Simulation summary

When interstitial O atom in the vicinity of the a-SiO2/a-InGaZnO4 interface (1.8 Å into the amorphous InGaZnO4 from interface 1, bonded to 1 In + 1 Si + 1 Zn at charge +2, bonded to 1 In + 1 Si + 1 Zn at charge -2) is calculated with TASK (remark: one site in one model; the defect moves or rebonds away from this site; not converged with the cell's size; its depth differs with its charge; the same calculation in HSE06 missed its lab check), the (+2/+1) charge transition level above the a-InGaZnO4 VBM is 0.38 eV.